Q: What does ωB97M-V/SMD//B3LYP-D4 with no outer waters give for the [Hg(NH<sub>2</sub>OH)(H<sub>2</sub>O)<sub>5</sub>]2+ cation in aqueous media (distorted octahedral, singlet, ligand bound by 1 amine N, protonated at O on N; ligand, in any protonation state: hydroxylamine)?
A: The IAO partial charge of Hg is 1.47 e, the IAO charge on the NH<sub>2</sub>OH ligand is 0.15 e, the IAO charge per coordinated H2O (avg.) is 0.08 e and the IAO charge on the most positive H is 0.440 e.

Task: estimate the PBEsol ΔSCF on r²SCAN+rVV10 geometries result for a C atom (in C9H24HfN3; bonded to 3 H and C; one of 3 alike) of the adsorbed product of the step N-H* + Hf(NEtMe)4 → N-Hf(NEtMe)3* + HNEtMe on Si(100)-(2×1):H,NH<sub>2</sub> with one of each on every dimer and all NH<sub>2</sub> along the same edge of the row (at a coverage of 0.85/nm²) (remark: its lab check passed, but had no case like this; the product may have lower forms).
Answer: BE(C 1s) relative to E<sub>vac</sub> of the surface prior to adsorption (single-line experimental calibration) 289.14 eV

Task: estimate the HSE06 on r²SCAN geometries result for a Ga atom (bonded to 4 O and 1 H; to 4 O without the defect; 1.75 Å from the defect) at an O vacancy holding one H (charge -1; as H on metal; the missing O was bonded to 1 In and 2 Ga; nearest metals Ga at 1.6 Å, Ga at 2.2 Å, In at 2.5 Å, Ga at 2.7 Å and Ga at 3.5 Å) in amorphous In-Ga-Zn oxide (In:Ga:Zn = 2:3:1) (remark: such values missed their lab check; a learned potential made the glass; it may ionize in a larger cell; metals trap two of the electrons, and in HSE06 such forms are almost never as stable as charge +1).
Answer: ⁷¹Ga QCC (C_Q) -15.6 MHz

Task: estimate the HSE06 on r²SCAN geometries result for an O atom (bonded to 2 In and 1 Ga; 2.99 Å from the defect) at interstitial H (charge -1; as H on metal; nearest metals Ga at 1.6 Å, Ga at 2.1 Å, Ga at 3.1 Å, In at 3.2 Å and In at 3.2 Å) in amorphous indium gallium zinc oxide with an atomic ratio of In:Ga:Zn = 3:1:1 (remark: such values missed their lab check; a learned potential made the glass; usually not the lowest form at this charge).
Answer: ¹⁷O quadrupolar coupling constant C_Q 5.72 MHz

Task: estimate the r²SCAN on HSE06 geometries result for the (O<sub>N</sub>–V<sub>N</sub>) defect complex in wurtzite AlN (charge +1, spin 1/2, about Cs symmetry, nucleus: O with 4 Al at 1.90 to 1.99 Å, part of the defect, 1.99 Å from the atom with the most spin).
Answer: quadrupolar coupling constant χ of oxygen-17 0.75 MHz and N↑ − N↓ in the atom's Voronoi cell 0.071 electrons

Q: What does r²SCAN+rVV10 give for substrate-free 1L-GaS with one adsorbed H atom (remark: the same atoms are lower as another defect; such values missed their lab check)?
A: The transition level ε(-1/+1) measured from the VBM is 1.80 eV, the transition level ε(-1/+1) measured down from the CBM is 1.01 eV and the defect level ε(+1/-1) with respect to the vacuum level is -4.69 eV.

Task: estimate the DD-PBE0 on HSE06 geometries result for the H<sub>i</sub> defect in beta-Si<sub>3</sub>N<sub>4</sub> (charge 0, spin 1/2, about C3h symmetry, nucleus: Si with 4 N at 1.73 to 1.74 Å, 2.68 Å from the atom with the most spin, mean of 3 alike) (remark: this charge is never the stable one; the isotropic part lacks core polarization).
Answer: ²⁹Si isotropic hyperfine coupling constant -2.48 MHz and ²⁹Si dipolar hyperfine coupling T (A∥ = a<sub>iso</sub> + 2T) -0.49 MHz

Q: What does DLPNO-CCSD(T)/CBS//B3LYP-D4 plus ωB97M-V/SMD solvation give for the aqueous cleavage of the Si-O bond of Si(OH)2(O⁻)-OSiH3 (a cluster model of SiO2 in an alkali) by water (3 further explicit waters, in pure water, associative path) (remark: this method missed its lab check; the change with temperature is unreliable)?
A: The log₁₀(k<sub>TST</sub>/s⁻¹) per bond (pure H₂O, 80 °C) is 4.5 and the log₁₀(k<sub>TST</sub>/s⁻¹) per bond (pure H₂O, 160 °C) is 5.0.